α-lithium aluminium hydride, (100) surface plane; r2SCAN; γ_surf 0.2 J m-2
monoclinic SiI2Br (C2/m), (33-1) surface plane; r²SCAN+rVV10; γ_surf 0.1 J m-2
cubic YZrFe4 (F-43m), (311) surface plane; r2SCAN; γ_surf 1.9 J m-2
chalcopyrite BeSiAs2 (I-42d), (102) surface plane; r2SCAN; γ_surf 1.1 J m-2
orthorhombic AuGa (Pnma), (100) surface plane; PBEsol; γ_surf 1.0 J m-2
CdI2-type magnesium iodide (P-3m1), (10-13) surface plane; r²SCAN+rVV10; γ_surf 0.2 J m-2
orthorhombic Cu4Te3S (Pmm2), (001) surface plane; r²SCAN+rVV10; γ_surf 0.2 J m-2
monoclinic Zn3Te2S (Cc), (101) surface plane; r²SCAN+rVV10; γ_surf 0.5 J m-2
Zr6ZnO (P-1), (201) surface; r2SCAN (remark: perhaps lowered by a distortion); γ_surf 1.7 J m-2
Fe4Pt (I4/mmm), (001) surface; r2SCAN; γ_surf 2.3 J m-2
Cd2GeO4 (Fd-3m), (211) surface; r2SCAN (remark: perhaps lowered by a distortion); γ_surf 0.9 J m-2
trigonal Mn2Ga3 (P-3m1), (01-11) surface plane; r2SCAN; γ_surf 1.1 J m-2
monoclinic Mg3Ag7Hg2 (C2/m), (100) surface plane; r2SCAN; γ_surf 0.8 J m-2
orthorhombic NaCuS2 (Cccm), (311) surface plane; r2SCAN; γ_surf 0.2 J m-2
hexagonal Ir3Si2 (P-6m2), (0001) surface plane; r2SCAN (remark: perhaps lowered by a distortion); γ_surf 1.0 J m-2
Zn2Si2AsP3 (C2), (30-1) surface; r2SCAN; γ_surf 0.9 J m-2